Simulation summary

| compound | system | theory | remark | result |
|---|---|---|---|---|
| pristine (110) face of RuAl | ordered monolayer of the carboxylic acid C3H6O2 (R-COOH → RCOO* + ½ H2, R = ethyl), 3.19 molecules per nm², 2 per cell | rev-vdW-DF2 | this kind of calculation missed its lab check; r2SCAN+rVV10's magnetism here may be an artefact; such changes were mostly too negative | work function shift ΔΦ on coating -1.06 eV |
| bare tetragonal SrTiO3(001), TiO2-ended | ordered monolayer of the sulfonic acid C12H26O3S (R-SO3H → RSO3* + H*, R = dodecyl, H* on a surface anion), 2.2 molecules per nm², 2 per cell | r²SCAN+rVV10 on rev-vdW-DF2 geometries | this kind of calculation missed its lab check; such changes were mostly too negative | work function change upon coating (vacuum level shift, no band bending) 0.57 eV |